DFT results

We ran r²SCAN on Mg2Al7O (space group R-3m) and found that its modulus of rigidity is 53 GPa and its elastic modulus is 132 GPa.

We ran r²SCAN on tetragonal Y2Cu3Al5 (space group P4mm) and found that its formation energy from the elements is -0.47 eV per atom.